With r2SCAN, we obtain for Be$_{2}$CuInS$_{4}$ in I$\bar{4}$2m, #121 a K$_{0}$ of 85 GPa.
Calculations on AlGaLa in I4$_{1}$md, #109 with r2SCAN yield a K$_{0}$ of 70 GPa.
With r2SCAN, we obtain for La3Ni3Cu in Cmcm a K$_{0}$ of 73 GPa.
With r2SCAN, we obtain for C$_{5}$HfTa$_{5}$ in Cm, #8 a K$_{0}$ of 271 GPa.
With r2SCAN+rVV10, we obtain for As$_{2}$BaCu in Cmcm, #63 a K$_{0}$ of 66 GPa.
Calculations on ScAlO3 perovskite in Pnma with r2SCAN yield a K$_{0}$ of 229 GPa. In the lab, it shows a bulk modulus of 232 GPa (orthorhombic perovskite, 298 K).
Calculations on N$_{2}$ScTi in P4/mmm, #123 with r2SCAN yield a K$_{0}$ of 251 GPa.
With r2SCAN+rVV10, we obtain for Mg$_{4}$NiRh in I422, #97 a K$_{0}$ of 71 GPa.
Calculations on BaSrNb4N8 in P-31m with r2SCAN yield a K$_{0}$ of 88 GPa.
With r2SCAN, we obtain for C$_{2}$PbZr$_{3}$ MAX phase a K$_{0}$ of 148 GPa.
With r2SCAN+rVV10, we obtain for HfNZr$_{2}$ in C222$_{1}$, #20 a K$_{0}$ of 151 GPa.
Calculations on Br$_{8}$Hg$_{2}$K$_{2}$Ni in C2/m, #12 with r2SCAN+rVV10 yield a K$_{0}$ of 17 GPa.
Calculations on HoRhO3 in Pnma with r2SCAN yield a K$_{0}$ of 211 GPa.
With r2SCAN, we obtain for CdAsP in Pna21 a K$_{0}$ of 56 GPa.
Calculations on Fe$_{5}$Pt$_{3}$ in Cmmm, #65 with PBEsol yield a K$_{0}$ of 212 GPa.
With r2SCAN+U, we obtain for vanadyl arsenate in P4/n, #85 a K$_{0}$ of 39 GPa.